DFT results

When B2 YZn [Pm-3m] is calculated with r2SCAN+rVV10, the mass per unit volume is 5.72 g/cm^3, the energy relative to competing phases is -22 meV/atom, the cohesive energy of the solid is 3.40 eV/atom and the DOS at E_F is 0.96 per eV per atom. When CuGaSe2–CuInSe2 alloy (10% CuInSe2) doped with Zn to 10^15.7 cm⁻³, grown at 580 °C, anion share 1, copper share 0.8 and a hydrogen partial pressure of 10^0 bar, with a post-growth anneal at 350 °C is calculated with VASP (PBEsol with hybrid band edges), the log₁₀ of the valence-band hole concentration in cm⁻³ is 17.95, the log₁₀(compensating charge density/cm⁻³) is 20.03 and the supersaturation Δμ is -1.04 eV. When LaAgC [P21/c] (no spin) is calculated with r2SCAN+rVV10, the calculated E_gap is 0.00 eV. When Gd3Ni [Pnma] is calculated with DFT-r2SCAN, the maximum local moment m_max is 7.25 μ_B, the magnetization is 2.53 T, the magnitude of the spin polarisation P at the Fermi energy is 16 % and the ferromagnetic stabilization energy relative to the lowest competing magnetic order is 4 meV per magnetic atom. We ran r2SCAN+rVV10 on NiO4Pd [P2/m] and found that its V/N is 10.6 A^3/atom. When a (001)-oriented surface of GeVZr [I4/mmm] is calculated with DFT-r2SCAN, the γ_surf is 1.84 J m⁻². When O6Pb2TeZn [R-3] is calculated with DD-RSH-CAM with spin-orbit coupling, the calculated difference between the lowest direct and fundamental band gaps (E_dir − E_g) in DD-RSH-CAM is 0.92 eV. When Br6In2Zr [P4/mnc] is calculated with vdW-DF-cx, the heat of formation is -1.10 eV/atom.